Within r2SCAN shifted to the HSE06 gap, TlEu(SO4)2 [P2/c] is found to have a calculated energy difference ΔE (absorption onset minus band gap) of 0.06 eV, an absorption threshold for vertical transitions at α = 10 μm⁻¹ of 2.96 eV, a linear absorption coefficient (direct transitions, 589 nm) of 0.00 per μm and a limiting efficiency of a 0.5-micrometre-thick solar cell based on the direct absorption spectrum of 7.8 %. Nb6CrGa [Pm-3] was studied in r²SCAN, where its bulk modulus K equals 168 GPa. Ta6Mn5Co [Immm] was studied in r²SCAN, where its μ_0M_s equals 0.11 T and its degree of spin polarisation at the Fermi energy equals 8 %. Within r2SCAN+rVV10, C18H16Br2N4 [P2_1/c] is found to have a mean Bader basin volume V_Bader of C of 10.1 Å3, a mean Bader basin volume V_Bader of H of 6.3 Å3, a mean Bader basin volume V_Bader of N of 15.1 Å3 and a mean Bader basin volume V_Bader of Br of 34.5 Å3. ZrTiW [Imma] was studied in r²SCAN, where its Drude plasma frequency equals 3.40 eV, its rms band velocity at the Fermi level equals 2.58 ×10⁵ m/s, its λ × ρ0 equals 11.8 ×10⁻¹⁶ Ω m², its plasma frequency along the direction where it is lowest equals 2.99 eV, its largest principal plasma frequency equals 3.94 eV and its best-axis ρλ equals 9.18 ×10⁻¹⁶ Ω m². Within r²SCAN, Sc3IrAl3Si2 [P-62m] is found to have an interband ε2 at 0.5 eV of 13, an interband ε2 at 0.75 eV of 7.3, an interband ε2 at 1 eV of 12, an interband ε2 at 1.25 eV of 24, an interband ε2 at 1.5 eV of 20 and an interband ε2 at 2 eV of 22. Within r²SCAN, Pd3AgSb8 [R-3] is found to have an average net Bader charge per Pd atom of -0.53 e, an average net Bader charge per Ag atom of -0.25 e and an average net Bader charge per Sb atom of 0.23 e. Sr4OI6 [P6_3mc] was studied in r²SCAN, where its r2SCAN band gap without spin-orbit coupling equals 4.45 eV. PrV2O6(IO3) [Pbcm] was studied in r²SCAN (remark: 4f levels left out), where its energy above the ground-state hull equals 0.0 meV atom⁻¹, its crystallographic density Dx equals 4.59 g cm⁻³ and its energy of formation including the spin-orbit interaction equals -2.229 eV atom⁻¹. RbPuVS4 [P2_1/m] was studied in HSE, where its calculated minimum direct band gap equals 1.62 eV. Within r2SCAN+rVV10 shifted to the HSE06 gap, C9H13N3O5 [P2_1] is found to have a refractive index nb at 589 nm of 1.60, a refractive index for 589 nm light polarised at an angle of 20° to the a-axis of 1.68 and a n (λ = 589 nm, E at 24° to c) of 1.71. Mn7B3 [P6_3mc] was studied in r²SCAN, where its magnetic moment equals 0.73 μB per atom. Within HSE, Cu3TiO4 [P2/m] is found to have a calculated VBM–CBM gap of 2.11 eV. In the lab, Cu3TiO4 (phase not stated) shows an optical gap of 2.15 eV ((Ahν)^1/2 plot, UV-Vis DRS Tauc plot). Within r²SCAN, Sb-121 Mossbauer data on Ti8C3Sb2N3 [P-3m1] is found to have an antimony isomer shift referenced to InSb of -0.16 mm/s, a Sb quadrupole coupling constant of 10.67 mm/s, a Vzz at the Sb nucleus of -24.3 ×10²¹ V/m² and an asymmetry parameter η of the Sb EFG tensor of 0.00. Within r2SCAN+U, Ba3Fe2InO8 [P-3m1] is found to have an average net Bader charge per Ba atom of 1.60 e, an average net Bader charge per Fe atom of 1.76 e, an average net Bader charge per In atom of 1.96 e and an average net Bader charge per O atom of -1.28 e. Within r2SCAN+rVV10 shifted to the HSE06 gap, BiInTe3 [P2_1/m] is found to have a refractive index for 589 nm light polarised at an angle of 29° to the a-axis of 3.89, a refractive index nb at 589 nm of 4.15 and a n (λ = 589 nm, E at 29° to c) of 4.20.